the reaction Mo((CH3)3CN)2(N(CH3)2)2* → Mo((CH3)3CN)(N(CH3)2)2* + (CH3)3CN* on Mo(110) precovered with 3.4 C2H5 per nm² (lateral cell area: 1.75 nm²) was studied in r2SCAN+rVV10//rev-vdW-DF2 (remark: the same calculation in rev-vdW-DF2 missed its lab check on clean surfaces' barriers; the layer rearranges into a higher form than its reference, and a lower one may exist), where its reaction barrier measured from the adsorbed reactant equals 0.67 eV.
gaseous CH2FCN (name: fluoroacetonitrile) was studied in ωB97M-V//ωB97X-D3(BJ) (remark: not checked against measurements), where its EA (adiabatic, highly elongated anion geometry) equals 0.02 eV and its vertical electron detachment energy of the strongly stretched anion equals 2.96 eV.
Within r2SCAN, an In atom (bonded to 5 O; 3.31 Å from the defect) at an O vacancy holding two H (charge +2; as one H on metal and a hydroxyl; the missing O was bonded to 1 Ga and 3 Zn; nearest metals Zn at 1.8 Å, Zn at 1.9 Å, Zn at 2.7 Å, Ga at 3.1 Å and In at 3.4 Å) in a-InGaZnO4 (remark: not checked against measurements; a learned potential made the glass; without the cell's charged background, about 0.2 eV higher per unit of positive charge; with the core hole its sign may differ) is found to have an initial-state contribution to the In 1s binding energy shift from the average over In atoms in the defect-free film of 0.12 eV and a defect-induced initial-state shift in the In 1s binding energy of the same atom of 0.27 eV.
The point defect Ru(Ni) in β-nickel monoaluminide was studied in PBEsol (remark: not checked against measurements), where its ΔEf at a hydrostatic volume change ΔV/V0 = -1.5% equals 60 meV, its ΔEf at a hydrostatic volume change ΔV/V0 = +1.5% equals -56 meV, its ΔEf at -2% biaxial strain in the (001) plane equals 65 meV, its ΔEf at +2% biaxial strain in the (001) plane equals -54 meV, its change in defect formation energy at -1% strain under uniaxial stress along [100] equals 9 meV and its change in defect formation energy at +1% strain under uniaxial stress along [100] equals -7 meV.
Within PBE0-D3(BJ)/SMD//B3LYP-D4 with no outer waters and a literature proton hydration energy, the aqueous equilibrium [In(C2HO4)(H2O)6]²⁺ ⇌ [In(C2O4)(H2O)4]⁺ + 2 H2O + H⁺ (ligand, in any protonation state: oxalate) (remark: the same calculation in ωB97M-V/SMD missed its lab check; the method's mean absolute error on like measurements is 4.1 log units) is found to have an acidity constant pK_a at 25 °C of -8.4.
Within rev-vdW-DF2, Al(N(CH3)2)Br* → Al(N(CH3)2)* + Br* on Al-terminated Al3Ti(110) is found to have an Al-Br bond length in the transition state (breaking bond) of 3.57 Å, a modulus of the imaginary harmonic frequency of the transition structure on a rigid slab of 35 cm-1, a net Bader charge of the adsorbate at the transition state of -1.21 e and a zero-point energy correction to the forward activation energy of -0.02 eV.
The C(O)-Zr(Al) associate in corundum (aluminium oxide) (charge -1, C1 symmetry, local vibrational mode: the 2nd highest of 2) was studied in r2SCAN (remark: may lie within the host's longitudinal optical band), where its kinetic energy distribution (KED) fraction for the C atom in the defect equals 0.63, its mode kinetic energy fraction on Al at 1.89 Å from the defect's C equals 0.07 and its inclination to the c axis of the motion of the carbon atom in the defect equals 78 degrees.
An O atom (bonded to 3 In and 1 Zn; 3.50 Å from the defect) at interstitial H (charge -1; as a hydroxyl; nearest metals In at 2.6 Å, In at 2.6 Å, In at 2.6 Å, In at 2.7 Å and In at 3.4 Å) in amorphous In-Ga-Zn-O (In:Ga:Zn = 10:1:1) was studied in HSE06 on r2SCAN geometries (remark: such values missed their lab check; a learned potential made the glass; it may ionize in a larger cell; metals trap two of the electrons, and in HSE06 such forms are almost never as stable as charge +1), where its C_Q(¹⁷O) equals 2.01 MHz.
Within ωB97M-V/SMD//B3LYP-D4 with no outer waters, [VO2(C2O4)(H2O)]⁻ dissolved in water (distorted trigonal bipyramidal, singlet, ligand bound by 2 carboxyl O; ligand, in any protonation state: oxalate) is found to have an ε_HOMO of -10.121 eV, a LUMO energy (may be a diffuse state) of -0.061 eV, a continuum-model energy of solvation of -296.9 kJ mol⁻¹ and a dipole moment about the center of mass of 11.74 D.
LaMgSi2 (I41/amd, no. 141) (crystal structure from r2SCAN) was studied in r2SCAN + Boltzmann transport with a constant mean free path (remark: not checked against measurements), where its Δρ⊥/ρ0 (orbital, averaged over three axes, Bλ = 100 T·nm) equals 3.6 %, its Δρ⊥/ρ0 (orbital, averaged over three axes, Bλ = 1000 T·nm) equals 70 %, its longitudinal orbital magnetoresistance Δρ/ρ at Bℓ = 100 T nm, averaged over three axes equals 1.3 % and its longitudinal orbital magnetoresistance Δρ/ρ at Bℓ = 1000 T nm, averaged over three axes equals 16 %.
Within LDA, rutile TiO2 with 1 Al for Ti and 1 Ta for Ti in 8 formula units (lowest arrangement found, (110) film clamped to the lattice of SnO2, space group Cm, the ideal rutile cell's axes a ≤ b, single domain at 0 K and fixed strain) (remark: the same calculation in r2SCAN+rVV10 missed its lab check; a very soft mode makes the permittivity uncertain normal to the film; functionals give different space groups; for one orientation of the dopants; the cell is polar, so this may be a frozen ferroelectric's response; undoped rutile TiO2 comes out much too soft) is found to have a smallest principal value of the zero-frequency dielectric tensor of 37.0, a second-largest principal static dielectric constant of 78.2 and a largest eigenvalue of the static dielectric tensor of 116.
the formation of cyclo[CH2CH2CHCHCH]* and H* from cyclo[CH2CH2CH2CHCH]* on the Sc/Si-terminated ScSi(010) slab (bulk axes c < a < b) was studied in harmonic transition-state theory on rev-vdW-DF2 (remark: this method missed its lab check on barriers; the program warned about an electronic state), where its log₁₀ of the forward rate constant kf (s⁻¹) at 200 °C equals 7.3, its log₁₀ of the forward rate constant kf (s⁻¹) at 300 °C equals 8.3, its log₁₀ of the forward rate constant kf (s⁻¹) at 400 °C equals 9.0, its log10(k_rev/s⁻¹) at 300 °C, per site at unit coverages equals 4.6 and its log10 of the reactive sticking coefficient at 300 °C equals -1.4.